Calculated properties

We ran r²SCAN+rVV10 on the HNiOCl (11-20) surface (#186) (6.6 Å film) and found that its magnetic moment is 0.50 μB per atom.